Simulation summary

B4NP3 (#156) was studied in MACE-MPA-0 (machine-learned potential), where its bulk modulus equals 166 GPa.

Within DFT (PBEsol), Mo3Nb2Ti (#65) is found to have a resistivity at 300 K of 12 μΩ cm.

TlNaSe2 (#187) was studied in DFT (PBEsol), where its elastic constant C44 equals 13.67 GPa, its Poisson's ratio (Hill average) equals 0.341, its longitudinal speed of sound in a polycrystal equals 2.667 km/s, its transverse speed of sound in a polycrystal equals 1.309 km/s and its elastic Debye temperature equals 144.2 K.

Within r2SCAN meta-GGA, AgNi3N (#221) is found to have a volume of 11 Å³ per atom.

Within PET-MAD-S 1.6 (machine-learned potential), Al5W (#155) (uniaxial strain ε = +2.4% along [1-100]) (remark: without LO-TO splitting) is found to have a highest zone-center phonon frequency of 392 cm⁻¹.

Within r²SCANh, CuSrTeF (#129) (uniaxial strain ε = -2.4% along [100]) is found to have a computed band gap of 2.5 eV.

Within DFT-LDA, Pb3SSeTe (P3m1) (remark: doubtful: it includes the strain energy of another functional's geometry) is found to have a formation energy of -0.5 eV per atom.

Within HSE06 hybrid DFT, wurtzite MgSe is found to have a computed band gap of 3.6 eV. In experiments on MgSe (zinc blende, F-43m), the band gap is 4.05 eV (300 K).

Within HSE06 hybrid DFT, La4PAsSb2 (P2/m) is found to have a density of states within about 0.2 eV of the Fermi level of 0.058 states/eV per atom.

KIF2 (#194) ((10-10) biaxial strain, ε = +3%) was studied in HSE06 hybrid DFT, where its computed band gap equals 2.9 eV.

Within HSE06+BSE, ZnMg2O3 (#156) is found to have a refractive index at 589 nm with excitons of 1.888.

Within optB86b-vdW, SrZn2Bi2 (C2/m) is found to have a computed band gap of 0.0 eV.

CuCaF6 (#148) ((0001) biaxial strain, ε = +1.6%) was studied in r2SCAN meta-GGA (remark: doubtful: the average over energy may be far from the value at the Fermi level itself, and can even change the other way), where its density of states within about 0.2 eV of the Fermi level equals 0.659 states/eV per atom.

Ag4ZrSc (#123) was studied in r2SCAN meta-GGA, where its volume equals 19 Å³ per atom.

Sn4NiCo2 (#166) was studied in MACE-MPA-0 (machine-learned potential), where its formation energy equals -0.1 eV per atom.

Within DFT (PBEsol), Ga2SbBi (#115) is found to have a volume of 30 Å³ per atom.

Within PET-OMAD-S (machine-learned potential), SnGe5C2 (R3m) (+0.75% biaxial strain in the (0001) plane) is found to have a volume of 19 Å³ per atom.

Zn2Rh3Sb (#164) (uniaxial strain ε = +3% along [11-20]) was studied in r²SCAN+SOC, where its density of states within about 0.2 eV of the Fermi level equals 0.515 states/eV per atom and its uniaxial stress, positive in tension equals 5.196 GPa.

Within DFT (PBEsol), Al2InNP2 (#44) is found to have a bulk modulus of 100 GPa.

Within PBEsol+D3(BJ), AlSiCN (#156) ((11-20) biaxial strain, ε = +1.5%) is found to have an energy relative to the unstrained cell of 6.828 meV/atom and a mean in-plane stress, positive in tension of 6.932 GPa.

Ti5Ta (P-62m) was studied in HSE06 hybrid DFT (remark: doubtful: the cell is unstable against strain in DFT), where its elastic constant C44 equals 47.81 GPa, its Poisson's ratio (Hill average) equals 0.366, its longitudinal speed of sound in a polycrystal equals 5.360 km/s, its transverse speed of sound in a polycrystal equals 2.461 km/s and its elastic Debye temperature equals 318.6 K.

CoLuH6 (#166) (ε_biax = +2.25% in the (0001) plane, all other strains zero) was studied in HSE06+BSE (remark: doubtful), where its binding energy of the lowest direct exciton equals 0.518 eV.

Within r²SCAN+rVV10, AgBO2 (I-42d) is found to have a density of 6.816 g/cm³, a mean distance to the nearest neighbour of 1.723 Å, a lattice constant a of 4.665 Å, a lattice constant c of 6.749 Å and a shortest distance from Ag to another atom of 2.392 Å.

Within SevenNet-l3i5 (machine-learned potential), ordered In0.6Ga0.4As (#160) ((0001) biaxial strain, ε = +1.5%) is found to have an energy relative to the unstrained cell of 3.549 meV/atom and a mean in-plane stress, positive in tension of 1.364 GPa.

Within HSE06 hybrid DFT, Al2Mo3V3C4 (#164) is found to have a volume of 11 Å³ per atom.

Within OFR2, AgCuAl4 (P4/mcc) is found to have a density of states within about 0.4 eV of the Fermi level of 0.316 states/eV per atom.

In2MgGeO6 (#148) was studied in r2SCAN meta-GGA, where its volume equals 11 Å³ per atom.

CdCs2Br (#63) was studied in PET-MAD-S 1.6 (machine-learned potential), where its formation energy equals -1.1 eV per atom.

Within HSE06 hybrid DFT, SrGaAlSe4 (P4/nbm) is found to have a computed band gap of 2.8 eV.

Within HSE06 hybrid DFT, Al3Ga2O8 (#12) is found to have a formation energy of -2.4 eV per atom.

MoVS4 (#38) was studied in r²SCAN+D3(BJ), where its density of states within about 0.2 eV of the Fermi level equals 0.455 states/eV per atom.

Within SevenNet-0+D3(BJ) (machine-learned potential), BaCaW2S8 (I-4) is found to have a bulk modulus of 40 GPa.